Computed values

- clean Ir(111), surface Ir atom (bonded to 9 Ir, and to Co of the adsorbate; level with the adsorbate-free surface's top heavy atom; one of 2 alike) beside intact adsorbed CoCp2, surface coverage 0.98 nm⁻²: PBEsol ΔSCF on r2SCAN+rVV10 geometries (remark: its lab check passed, but had no case like this; partly dissociated, with a bond stretched by over 18%; may be in another magnetic state) binding energy of the Ir 4f7/2 photoemission line (zero at the Fermi level, calibrated using one measured line) 60.37 eV, ΔBE(Ir 4f7/2) vs. the substrate peak -0.44 eV